formula & space group & functional & calculated least direct gap [eV] \\
\hline
orthorhombic Sc₃IrO₇ & C222₁ & HSE06 & 1.61 \\